DFT results

Crystal & Case & Theory & Remark & Energy change on filling the oxygen vacancy from ½N$_2$ (charge 0 before and -1 after, Fermi level at the conduction band edge, negative if favourable) [eV] & Energy change on filling the oxygen vacancy from ½N$_2$ (charge +2 before and -1 after, Fermi level at the conduction band edge, negative if favourable) [eV] \\
\hline
O-site N dopant in a-InGaZnO$_4$ (270 K/ps quench) & O position, pre-defect bond distances (Å): 1.84 (Ga), 1.98 (Zn), 2.15 (Zn), 2.20 (In) & HSE06 (relaxed in HSE06) & a learned potential made the glass; not checked against measurements, and a related check on crystals missed; one site in one model & -0.20 & -1.03 \\